Computed values

HfZrO4 (Pc), Al on Zr's site next to La on Hf's site, polar orthorhombic phase, Hf and Zr in alternate (001) planes, charge -1, spin 1/2, about C1 symmetry, nucleus: Hf with 7 O at 2.05 to 2.20 Å, 3.27 Å from the atom with the most spin | PBEsol on HSE06 geometries (remark: this charge is never the stable one; the isotropic part lacks core polarization) | A_iso(¹⁷⁷Hf): -8.42 MHz | ¹⁷⁷Hf dipolar HFC A_dip (A∥ = A_iso + 2A_dip): -0.30 MHz
monoclinic hafnium(IV) oxide (P2₁/c, monoclinic), nearest-neighbor Y_Hf–Ti_Hf pair, charge 0, spin 1/2, about C1 symmetry, nucleus: Hf with 7 O at 2.00 to 2.30 Å, 2.17 Å from the atom with the most spin | HSE06 hybrid DFT (remark: a lower, rearranged state exists; the isotropic part lacks core polarization) | A_iso(¹⁷⁷Hf): -20.1 MHz | ¹⁷⁷Hf dipolar HFC A_dip (A∥ = A_iso + 2A_dip): 0.84 MHz